Simulation summary

HSE06 + SOC gives electrons in LiSrAl3N4 in P-1 a Seebeck coefficient S at T = 600 K and doping concentration 1e+18 cm⁻³ of -519 μV/K, a Seebeck coefficient S at T = 600 K and doping concentration 1e+19 cm⁻³ of -324 μV/K, a Seebeck coefficient S at T = 600 K and doping concentration 1e+20 cm⁻³ of -164 μV/K and a Seebeck coefficient S at T = 600 K and doping concentration 1e+21 cm⁻³ of -81 μV/K.